{"formula": "elementary step RuHF4* + * → RuF4* + H* on Ru(0001)", "xc": "r2SCAN+rVV10//rev-vdW-DF2", "remark": "this method puts whole depositions too far uphill", "reaction energy (each species adsorbed separately) [eV]": -0.47}
{"formula": "elementary step Mo(CH2CHCH2)4* + * → Mo(CH2CHCH2)3(CH2CHCH)* + H* on Mo(110)", "xc": "RPBE//rev-vdW-DF2", "remark": "this method puts whole depositions too far uphill", "reaction energy (each species adsorbed separately) [eV]": -3.17}